Calculations on the surface reaction SiF$_3$CH$_3$(a) → CH$_3$(a) + SiF$_3$(a) on NiSi(010) terminated by both Ni and Si atoms (cell with b < a < c) with RPBE//rev-vdW-DF2 (remark: not checked against measurements) yield a reaction energy at infinite separation of the adsorbed species of -0.29 eV.

With r2SCAN+rVV10, we obtain for the reaction Na-O + NH3 → Na-NH2 + H-O of one molecule with one Na-O bond in Na$_2$Si$_2$O$_5$ (amorphous) (at one 2.27 Å bond picked for a low transition state, with the attacked Na bonded to 4 O, and the leaving O to 1 Si and 3 Na at angles of 88°, 120° and 139° to the bond, at the transition state) (remark: a learned potential made the glass; other bonds change too; a higher saddle may lie on the way) a Bader charge on the attacked Na atom of 0.87 e, a net Bader charge on the departing O of -1.49 e, a Bader charge of the nitrogen from the molecule of -1.47 e and an atoms-in-molecules (AIM) net charge of the transferred hydrogen of 0.65 e.

With transition-state theory on r2SCAN+rVV10, we obtain for a single Zn atom adsorbed on the bare (-111) surface of monoclinic HfO$_2$ (remark: this method missed its lab check on barriers; a lower route may have been missed) an adatom hop rate per path along the second-easiest diffusion direction at 25 °C of 6.6e+07 s⁻¹, an adatom hop rate per path along the second-easiest diffusion direction at 100 °C of 8.7e+08 s⁻¹, an adatom hop rate per path along the second-easiest diffusion direction at 250 °C of 1.6e+10 s⁻¹ and an adatom hop rate per path along the second-easiest diffusion direction at 400 °C of 8.3e+10 s⁻¹.

Calculations on the band of the antisymmetric deformation of CH3 bonded to N (mixed with the umbrella of CH3 bonded to N; 16 modes per cell) at the reacting site after the step Hf(NMe2)4 → Hf(NMe2)3* + NMe2* on p(2×2) buckled-dimer reconstruction of clean Ge(100) (slab model with a cell area of 1.3 nm²) with r2SCAN+rVV10 (remark: the product may have lower forms) yield a harmonic freq. (intensity-weighted avg.) of 1458 cm⁻¹ and a harmonic wavenumber with deuterium substituted for hydrogen of 1051 cm⁻¹.

With HSE06 hybrid DFT, we obtain for the complex formed by a La-for-Al substitution and an O interstitial in α-Al$_2$O$_3$ (charge +1, spin 1/2, about C1 symmetry, nucleus: O with 4 Al at 1.86 to 2.02 Å, 2.34 Å from the atom with the most spin) a ¹⁷O A-tensor eigenvalue of smallest magnitude of -4.99 MHz, a principal component of A(¹⁷O) with the second-largest magnitude of -5.10 MHz, an oxygen-17 hyperfine interaction tensor eigenvalue farthest from zero of -52.6 MHz and a core-polarization contribution to the ¹⁷O isotropic hyperfine coupling constant of 13.0 MHz.

Calculations on cleavage through a sheet of N on Si sites in the (001) plane of MoSi2 [I4/mmm] (C11b structure, 2.44 N per nm² or 1 per 4 primitive cells of the plane, neutral cell, cut between atomic planes 1.33 Å apart, with Si outermost on both sides) with RPBE on rescaled r2SCAN geometries (remark: not checked against measurements) yield a change in unrelaxed cleavage energy per N atom with respect to the pristine crystal of -2.37 eV, a maximum traction under rigid separation (estimated at the r2SCAN peak-traction opening) of 26.7 GPa and an estimated change in peak cohesive stress (σ$_{max}$ − σ$_{max}$,pure)/σ$_{max}$,pure at the r2SCAN peak-traction opening of -17.0 %.

Calculations on the ligand transfer Cl* + Hdmae → dmae* + HCl (dmae = 2-dimethylaminoethoxide), which hands dmae to a top Ni atom (originally bonded to 5 Cl) on NiCl$_2$ (10-14) (in-plane supercell area: 1.44 nm2) with ωB97M-V//r2SCAN+rVV10 (remark: r2SCAN+rVV10 missed its lab check on barriers; a higher saddle may lie on the way; a lower path may exist; the barrier may be largely the molecule's release from another site) yield an E$_a$ from the adsorbed state of 1.87 eV, an apparent activation barrier relative to the separated reactants of 0.22 eV and a reverse activation energy from the adsorbed products of 1.01 eV.

With DFT (PBEsol), we obtain for the band of the In-O stretch of O bonded to In and Mo (one mode per cell) at the reacting site after the step MoO2Cl2 → MoO2Cl* + Cl* on pristine InP(110) (slab model with a cell area of 1.5 nm²) (remark: not checked against measurements; the product may have lower forms; rough, from few k-points) an integrated IR absorption intensity per cell, summed over both in-plane polarisations of 24 km/mol.

Calculations on an O atom (bonded to 2 In and 1 Ga; 3.25 Å from the defect) at an O vacancy (charge 0; the missing O was bonded to 2 In and 1 Ga; nearest metals In at 1.9 Å, In at 2.1 Å, Ga at 2.1 Å, In at 3.4 Å and In at 3.5 Å) in amorphous InGaO_x (In/Ga = 3/1) with HSE06 on r2SCAN geometries (remark: such values missed their lab check; a learned potential made the glass; it may ionize in a larger cell) yield a C_Q(¹⁷O) of 5.79 MHz.

With r2SCAN molecular dynamics, we obtain for one impact of a neutral 50 eV Ar atom on pristine copper (111) surface (75° off-normal incidence, aimed along a line 1.76 Å from one top-layer Cu atom and 1.16 Å from another, substrate temperature 0 K, depths relative to the highest substrate atom, negative above it) (remark: one trajectory, not a mean) a depth of the impinging particle after 26 fs of simulation time of -2.84 Å, a depth of the impinging particle after 30.1 fs of simulation time of -2.67 Å, a depth of the impinging particle after 59.8 fs of simulation time of -1.74 Å, a depth of the impinging particle after 67.6 fs of simulation time of -1.67 Å, a depth of the impinging particle after 85.8 fs of simulation time of -2.01 Å and a depth of the impinging particle after 115.8 fs of simulation time of -3.00 Å.

Calculations on a P-for-Pb substitution in galena (PbS) with DD-RSH-CAM + a hydrogenic model with r2SCAN's band mass (remark: spin-orbit coupling matters here, and is left out; this method missed its lab check) yield a donor level (+1/0) above E$_v$ of 0.59 eV and a donor level (+1/0) below E$_c$ of 0.00 eV.

Calculations on the reaction HI* → H* + I* on Ru(0001) precovered with 2.5 acac per nm² (1.59 nm² cell, acac: acetylacetonate) with rev-vdW-DF2 (remark: the layer rearranges into a higher form than its reference, and a lower one may exist; a lower path, on which other bonds change too, may exist; the saddle is mainly another motion than the bond's breaking) yield an I-H separation at the saddle point for the dissociating bond of 1.76 Å, a magnitude of the imaginary frequency at the transition state in the rigid-slab approximation of 600 cm⁻¹, a total net Bader charge of the adsorbed species in the TS geometry of 0.00 e and a ΔZPE‡ (forward) of -0.06 eV.

With r2SCAN-D4//ωB97X-D3(BJ), we obtain for the gas-phase oxidative addition Ru(acac)2(CO) + CH3OH → RuH(CH3O)(acac)2(CO) (acac: acetylacetonate) (remark: the same calculation in ωB97M-V missed its lab check on transition metals' reaction enthalpies; a species has a lower, rearranged form) a Δ$_r$H(298 K) of 48.1 kJ mol⁻¹.

With HSE06 (relaxed in HSE06) + transition-state theory with r2SCAN prefactors, we obtain for H at an interstitial site in amorphous In-Ga-Zn oxide (In:Ga:Zn = 4:1:1 at. ratio) (sample #2, 174 atoms) (remark: a learned potential made the glass; the activation energy is too high, to judge by measurements) a defect diffusivity at 100 °C in charge state +1, as log10(D in cm²/s) of -17.7, a defect diffusivity at 200 °C in charge state +1, as log10(D in cm²/s) of -14.4, a defect diffusivity at 300 °C in charge state +1, as log10(D in cm²/s) of -12.2 and a defect diffusivity at 400 °C in charge state +1, as log10(D in cm²/s) of -10.6.

Calculations on a Bi-for-Ga substitution in beta-Ga$_2$O$_3$ (on Ga bonded to 6 O at 2.00 Å on average, magnetization 1 μB per cell at charge +1 and 0 μB per cell at charge 0) with r2SCAN meta-GGA (remark: such energies were too low in their lab check) yield a vertical emission energy for radiative electron capture at charge state +1 of 0.82 eV and a vertical photoionisation energy for electron release from charge state 0 of 2.56 eV.

Calculations on the etch step (*O)SiF3 + HF(g) + H2O(g) → *OH + H2O(g) + SiF4(g) (HF breaking the last Si-O back bond, with H2O as the proton's relay; once the site has reacted with 1 HF) on a-SiO$_2$ with F at an areal density of 4.1 × 10¹⁴ cm⁻² (reacting Si initially has nearest neighbors F at 1.56, 1.57 and 1.57 Å and O at 1.61 Å and loses its bond to the one at 1.61 Å, 1.45 nm² cell) with HSE06-D3(BJ)//r2SCAN+rVV10 (remark: not checked against measurements; one patch of a glass that a learned potential made; one site of one small amorphous model; the surface is metastable, as it has a lower form) yield a pre-reaction coadsorption energy of the two molecules (negative values indicate binding) of -0.89 eV, an energy of reaction for infinitely separated reactants and products of -0.18 eV, a net energy change from separated reactants to separated products at the best site located of -0.23 eV, an E(adsorbed products) − E(separated reactants) of -1.13 eV and an energy change on desorption of both gaseous product molecules of 0.95 eV.

With r2SCAN meta-GGA, we obtain for a Fe-for-Ti substitution in rutile O$_2$Ti (total magnetic moment 3 μB for q = +1 and 4 μB for q = 0) (remark: one charge is never the lowest (negative U); the spin is unsure; depends on the cell's size; from an extrapolated curve; such barriers missed their lab check, and real ones can be far lower) a Marcus barrier height for electron trapping at the defect with charge +1 of 0.24 eV.

Calculations on dissociation of adsorbed cyclo[C(CH$_3$)(SiI$_3$)CHCHCHCH] into adsorbed MeCp and adsorbed SiI$_3$ on Si-terminated HfSi(210), with axes b < c < a with harmonic transition-state theory on rev-vdW-DF2 (remark: this method missed its lab check on barriers; an adsorbate has partly split; it probably has a faster way to split; further bonds break past the saddle) yield a log10(k$_f$/s⁻¹) at 200 °C of 8.2, a log10(k$_f$/s⁻¹) at 300 °C of 9.2, a log10(k$_f$/s⁻¹) at 400 °C of 9.9 and a log₁₀(k_−1/s⁻¹), reverse step, per site with θ = 1 for each reacting adsorbate, T = 300 °C of -6.8.

With HSE06 ΔSCF on r2SCAN+rVV10 geometries, we obtain for a surface Cu atom (bonded to H and O; 1.0 Å below the adsorbate-free surface's top heavy atom; one of 2 alike) beside reacted SiH4 (split into SiH3 (on Cu and O) and H (on Cu)) on pristine Cu$_2$O (111) facet (coverage 0.81 × 10¹⁴ cm⁻²) (remark: its lab check passed, but had no case like this; another termination may be more stable; the surface is metastable, as it has a lower form; includes a rearrangement of the slab; other products may be lower; less sure for a transition metal in a compound) a Cu 2p3/2 BE shift from the substrate signal of 0.48 eV.

With transition-state theory on r2SCAN+rVV10, we obtain for a single In adatom at a B step (with a triangular microfacet) of Ag(111) (remark: this method missed its lab check on barriers) a per-path rate constant for interlayer hopping down the step at 25 °C of 3.2e+06 s⁻¹, a per-path rate constant for interlayer hopping down the step at 100 °C of 4.1e+07 s⁻¹, a per-path rate constant for interlayer hopping down the step at 250 °C of 7.3e+08 s⁻¹ and a per-path rate constant for interlayer hopping down the step at 400 °C of 3.6e+09 s⁻¹.

With transition-state theory with Eckart tunneling on r2SCAN-D4//ωB97X-D3(BJ), we obtain for the gas-phase reaction Ti(NH$_2$)$_2$Cl$_2$ + NH$_3$ → Ti(NH$_2$)$_3$Cl + HCl (remark: the same calculation in ωB97M-V missed its lab check on rates) a log10 k at 100 °C (high-pressure limit, k in cm³ molecule⁻¹ s⁻¹) of -21.7, a log10 k at 200 °C (high-pressure limit, k in cm³ molecule⁻¹ s⁻¹) of -19.5, a log10 k at 300 °C (high-pressure limit, k in cm³ molecule⁻¹ s⁻¹) of -18.4 and a log10 k at 400 °C (high-pressure limit, k in cm³ molecule⁻¹ s⁻¹) of -17.6.

Calculations on the complex formed by a Cl-for-C substitution and a Si vacancy in 4H-CSi (Si_h–C_k site pair, total magnetization 1 μ_B (q = +2) and 2 μ_B (q = +1)) with DD-r2SCAN + one-dimensional multiphonon theory with HSE06 coupling (remark: the spin is unsure; may be a broken-symmetry spin state; other routes probably dominate; such values missed their lab check badly, and real capture can be far faster) yield a hole capture cross section by direct multiphonon emission at 300 K for the defect in charge state +1 of 7.5e-20 cm².

Calculations on an In atom (bonded to 5 O at 2.08 to 2.27 Å) in amorphous 1:4:1 indium-gallium-zinc oxide (pristine, quenched model 5) with r2SCAN meta-GGA (remark: such values missed their lab check, which had only other elements; a learned potential made the glass; the sign means little, as η is near 1) yield an indium-115 quadrupolar coupling C_Q of -162 MHz and a quadrupolar asymmetry parameter η$_Q$ of 0.96.

Calculations on N on O's site in HfZrO4 [Pc] (on the O site with 2 Hf + 2 Zr neighbours at a mean 2.19 Å, net spin 1 μB at charge +4 and 0 μB at charge +3) with HISS + one-dimensional multiphonon theory with HSE06 coupling (remark: it has rearranged away from the named sites; one charge is never the lowest (negative U); the host also self-traps holes; the repulsion is overstated; such values missed their lab check badly, and real capture can be far faster) yield a hole capture cross section by direct multiphonon emission at 300 K for the defect in charge state +3 of 5.5e-19 cm².

With ωB97M-V/SMD//B3LYP-D4, we obtain for Hf–N bond cleavage in HfF$_3$-NHHf(OH)$_3$ (a cluster model of an oxidized hafnium nitride surface) by HF in aqueous solution (extra explicit waters: 3, etchant: 1 M, path: new group binds to the metal first) (remark: this method missed its lab check; the metal has fewer neighbors than in many solids, so may react far more easily than its film; the metal may hold too few waters; ωB97M-V's barriers on metals are below measured ones; forms with a further bridge, which can be much lower, were left out) a maximum Gibbs energy rise from the reactants or any minimum to a later transition state at 25 °C of 69.9 kJ mol⁻¹ and a log₁₀(k$_{TST}$/s⁻¹) per bond (25 °C, [etchant] = 1 M) of 0.5.

With HSE06 on r2SCAN geometries, we obtain for a Ga atom (bonded to 4 O; 3.79 Å from the defect) at an O vacancy holding one H (charge +1; as H on metal; the missing O was bonded to 3 Ga; nearest metals Ga at 1.6 Å, Ga at 2.0 Å, Ga at 3.0 Å, Ga at 3.1 Å and Zn at 3.3 Å) in amorphous GaZnO_x (Ga/Zn = 5/1) (remark: such values missed their lab check; a learned potential made the glass; includes a lasting rearrangement of the glass) a ⁷¹Ga NMR quadrupolar coupling parameter C_Q of 23.6 MHz.

Calculations on the prereaction complex for gas-phase formation of Sc(CH$_3$S)Br$_2$ and HBr from ScBr$_3$ and CH$_3$SH by protonolysis (spin singlet) with ωB97X-D3(BJ) yield a r(H–Br) for the bond made in the reaction of 3.57 Å and a hydrogen-bromine bond order from Mayer analysis for the bond that the reaction forms of 0.00.

With ωB97X-D3(BJ), we obtain for the gas-phase reaction Hf(CH3O)3Cp + SiH(OSiH3)3 → Hf(Si(OSiH3)3)(CH3O)3 + CpH (second reactant: a molecular model of a hydride; surface modeled: silica) a d(Hf-C) for the reacting bond of reactant 1 of 2.51 Å, a Mayer bond index for the Hf-C bond that reacts in the first reactant of 1.56, a Hf partial charge in the first reactant (Hirshfeld scheme) of 0.73 e, a H–Si interatomic distance for the bond undergoing reaction in the second reactant of 1.47 Å and a Mayer's bond order for the reacting hydrogen-silicon bond in the second-listed reactant of 0.97.

Calculations on the band of the C-O stretch of O bonded to C and two Mo (the highest in wavenumber of 3 such; one mode per cell) at the reacting site after the step Ru(dmbd)(CO)3 → Ru(dmbd)(CO)2* + CO* (dmbd = 2,3-dimethylbutadiene) on pristine Mo(110) slab (slab model with a cell area of 1.1 nm²) with r2SCAN+rVV10 (remark: the product may have lower forms) yield a mean internuclear distance r of the bonds taking part in the stretch of 1.276 Å and a bond-parallel Cartesian force constant k$_∥$ between the two bonded atoms of 40.6 eV/Å².

Calculations on H adsorbed on the Al/Ir-terminated (110) surface of IrAl with 7.8 preadsorbed Cl atoms per nm² (periodic surface cell of 1.02 square nanometres) with rev-vdW-DF2 (remark: this method missed its lab check on clean surfaces) yield a formation energy w.r.t. H$_2$ gas of -0.29 eV and an E$_{ads}$ − E$_{ads}$(clean surface), positive if weaker of 0.33 eV.

Calculations on gaseous YMe3 (name: trimethylyttrium) with binary-encounter-Bethe (BEB) theory on G0W0 levels//ωB97X-D3(BJ) (remark: not checked against measurements) yield a maximum of the total ionization cross section σ$_{ion}$(E) for electron collisions of 16.4 Å² and an electron energy at the peak of the ionisation cross section of 65 eV.

Calculations on an O atom (neighbours Zn at 1.97 Å (which has 4 O), Zn at 1.98 Å (4 O), Zn at 1.99 Å (4 O), In at 2.10 Å (5 O); 3.58 Å from the defect) at an O vacancy (charge +2; the missing O was bonded to 1 In and 2 Zn; nearest metals In at 2.1 Å, Zn at 2.3 Å, Zn at 2.4 Å, Zn at 3.1 Å and Zn at 3.1 Å) in amorphous InZnO_x (In/Zn = 1/5) with LAK ΔSCF on r2SCAN geometries (remark: not checked against measurements; a learned potential made the glass; without the cell's charged background, about 0.2 eV higher per unit of positive charge) yield an O 1s BE shift vs. mean O BE of the defect-free film of 0.10 eV.